| Compound | Case | Method | Remark | Energy relative to the polar o-phase (Pca2_1) film [meV per formula unit] |
|---|---|---|---|---|
| polar Pca2₁ Hf$_{0.5}$Zr$_{0.5}$O$_{2}$ containing La on 6.25% of cation sites together with compensating O-site vacancies on 1.56% of O sites | clamped to the polar phase's (111) plane at +1% biaxial strain, in its own lowest orientation, one quasi-random Hf15Zr15La2O63 cell | DFT (PBEsol) | not checked against measurements | 0.0 |